Simulation summary

Task: estimate the r²SCAN0 result for BiY7Lu8O24 in P-3m1.
Answer: formation energy from the elements -3.65 eV per atom

Task: estimate the the study of a defect (r²SCAN, along one configuration coordinate) result for the point defect Al_Ge in alpha-germanium(IV) nitride.
Answer: FWHM of the defect emission band at 300 K 0.53 eV and Huang-Rhys factor of the defect 10.8

Task: estimate the r²SCAN+rVV10 result for the point defect V_Se^0 in MgAg2SiSe4 in I-42m (Se-rich).
Answer: E_form 2.27 eV

Q: What does r2SCAN meta-GGA give for RuGa15Si16O48 in Cm?
A: The formation energy from the elements is -2.40 eV per atom.

Task: estimate the the study of adsorption in HSE06+D4 (starting from r²SCAN's structures) result for the (10-10) surface of ordered AgGa0.5Al0.5O2 in P-3m1.
Answer: CO adsorption energy (HSE06+D4) -0.49 eV

Q: What does r²SCAN+rVV10 give for YCuTe2 in P2/m?
A: The energy separation to the next conduction band at the CBM is 0.66 eV, the smallest separation ΔE_min to the next band for near-edge hole states is 0.00 eV, the smallest principal effective mass of holes is 0.30 m0, the m_h* along the heaviest direction is 0.62 m0, the abs(E_v↑ − E_v↓) is 0.00 eV and the separation ΔE between the top valence band and the next lower band at the hole band edge is 0.02 eV.

Task: estimate the r2SCAN meta-GGA result for the (10-1) surface of TlFeSe2 in C2/m.
Answer: surface formation energy 0.14 J/m^2

Q: What does r2SCAN meta-GGA give for the point defect He_i in Mo5B3 in I4/mcm?
A: The E_b of one added He atom is -5.13 eV, the ΔV on adding one He atom is 5.0 Å3 and the change in the cell's net magnetic moment due to a single helium interstitial is 0.00 μB.